Q: What does PBEsol ΔSCF on r2SCAN+rVV10 geometries give for a surface Co atom (bonded to 9 Co, and to Hf of the adsorbate; 0.2 Å below the adsorbate-free surface's top heavy atom) beside intact adsorbed HfBr4 on pristine Co(0001) (adsorption density 1.19 nm⁻²) (remark: its lab check passed, but had no case like this; its calibration, in a metal, may not carry over; about the mean of a spin-split line)?
A: The Co 2p3/2 binding energy (referenced to the Fermi level, calibrated to one measured line) is 778.43 eV.